Computed values

1. a vacancy of Ta in amorphous Ta4N5, mean over sites: r²SCAN (remark: not checked against measurements; a learned potential made the glass; sites were chosen for an easy hop of the host's atom) vacancy hopping barrier through exchange with a neighbouring Ta atom 0.91 eV